Calculated properties

Task: estimate the r2SCAN result for the Ag-Zn-In compound Ag5ZnIn (P4/mmm, No. 123).
Answer: width of hyperbolic range 0.00 eV and mean interband ε2 from 800 to 2500 nm 19

Task: estimate the r2SCAN result for CsBeH3 (C2/m).
Answer: hole mass (along b) 1.4 m_e, hole mass (at 22° from the normal to the ab plane) 2.1 m_e and hole mass (at 4° from [10−1]) 3.6 m_e

Task: estimate the r2SCAN result for SrPbZn2O2S2 (P3m1, No. 156).
Answer: electron mass (in the ab plane) 0.26 m_e and electron mass (along c) 0.64 m_e

Q: What does r2SCAN give for the Ti-Pd-Sn compound Ti3Pd4Sn2 (P-3m1, No. 164)?
A: The states at the Fermi level is 0.44 per eV per atom.